First-principles data

When RuPd8 (I4/mmm) is calculated with r2SCAN, the electronic density of states at the Fermi level N(E_F) is 0.93 per eV per atom. We ran r2SCAN on Y3NiB7 (Cmcm) and found that its unscreened Drude plasma energy is 2.58 eV, its lowest of the three principal unscreened plasma energies is 1.84 eV, its lowest plasmon excitation energy is 17.98 eV, its total solar absorptance of an opaque surface is 53 %, its luminous transmittance of a 10 nm thick film is 33 % and its width of the photon-energy range with hyperbolic dispersion is 0.00 eV.